Computed values

crystal, space group, system, method, remark, result
amorphous phase of In-Ga-Zn-O with 3:2:1 cation stoichiometry, -, "O atom (bonded to 1 In, 1 Ga and 1 Zn; 2.82 Å from the defect) at interstitial H (charge -1; as H on metal; nearest metals In at 1.8 Å, In at 1.9 Å, In at 2.7 Å, In at 3.0 Å and Zn at 3.2 Å)", DFT (r2SCAN), such values missed their lab check; a learned potential made the glass; usually not the lowest form at this charge, NQCC C_Q for ¹⁷O 5.37 MHz; asymmetry parameter η of the electric field gradient tensor 0.53
amorphous phase of In-Ga-Zn-O with 1:4:1 cation stoichiometry, -, "O atom (bonded to 1 In and 2 Ga; 3.98 Å from the defect) at an O vacancy holding one H (charge +1; as H on metal; the missing O was bonded to 1 In, 1 Ga and 1 Zn; nearest metals Ga at 1.9 Å, In at 2.1 Å, Zn at 2.2 Å, Ga at 3.5 Å and Zn at 3.6 Å)", HSE06 on r2SCAN geometries, such values missed their lab check; a learned potential made the glass, NQCC C_Q for ¹⁷O 4.74 MHz
beta-gallium oxide, C2/m, "defect pair of zirconium on the gallium site and a vacancy on the gallium sublattice (Zr_Ga–V_Ga), in its lowest form at each charge", DFT (r2SCAN), not checked against measurements, V_rel (q = 0) 4.6 Å^3
3-atom Fe cluster on the Cu(111) surface, -, lowest heaped or upright form, r2SCAN+rVV10, -, r_min(Fe-Fe) within the cluster 2.27 Å; d_min(Cu_surf) 2.44 Å; cluster net charge from Bader analysis 0.60 e; Hirshfeld-partitioned net spin moment on the supported cluster 9.9 Bohr magnetons; cluster–substrate binding energy excluding the relaxation of the detached cluster (positive = bound) 4.85 eV
germanium-doped P6₃mc ZnO with 2.08% substitution on the zinc sublattice (8.8×10²⁰ dopant atoms/cm³), -, "periodic array of neutral dopants, at the undoped r2SCAN lattice, site symmetry 3m, no spin-orbit coupling", HSE06 on r2SCAN geometries, this method missed its lab check, "computed Δ(E_C − E_V) of the pristine host with the same density n of jellium-compensated electrons -0.192 eV; upward shift of the absorption onset energy (pristine host, same electron density, uniform neutralising background) 1.503 eV; optical mass of the pristine host at the same free-electron density with compensating jellium 0.479 m_0; bare plasma energy of the jellium-doped host at the same electron density 2.25 eV"
zinc oxide, P63mc, "wurtzite structure, in hydrostatic tension", DFT (r2SCAN), -, mean stress σ_m in hydrostatic tension at 0.8% mean normal strain 3.38 GPa; mean stress σ_m in hydrostatic tension at 2% mean normal strain 7.77 GPa; mean stress σ_m in hydrostatic tension at 4% mean normal strain 13.5 GPa; mean stress σ_m in hydrostatic tension at 6% mean normal strain 17.8 GPa; mean stress σ_m in hydrostatic tension at 8% mean normal strain 20.8 GPa; mean stress σ_m in hydrostatic tension at 10% mean normal strain 22.8 GPa
initially adsorbate-free W(110) slab with O added at an areal density of 10.6 nm⁻², -, "recoil ejection of W from the surface, kick along the outward normal to the W atom, which has 10 W-W and 3 W-O bonds to the surface and lies 1.16 Å below the highest atom, 0.85 nm² cell at 0 K, one trajectory after a recoil of 17.97 eV", r2SCAN molecular dynamics, -, atomic-sphere magnetic moment of the W at t = 107.4 fs 3.91 Bohr magnetons; atomic-sphere magnetic moment of the W at t = 132.34 fs 4.14 Bohr magnetons; atomic-sphere magnetic moment of the W at t = 164.15 fs 4.38 Bohr magnetons; atomic-sphere magnetic moment of the W at t = 198.2 fs 4.44 Bohr magnetons; atomic-sphere magnetic moment of the W at t = 233.77 fs 4.50 Bohr magnetons
adsorbed Al(C2H5)Cl2 on the Al/Cu-terminated (001) facet of the η2 phase of CuAl (lattice parameters a > c > b), -, -, r2SCAN+rVV10//rev-vdW-DF2, the same calculation in rev-vdW-DF2 missed its lab check, "E_ad (negative = bound) -2.32 eV; ΔE_form (ref. Al(s), CH4(g), HCl(g), H2(g)) -2.98 eV"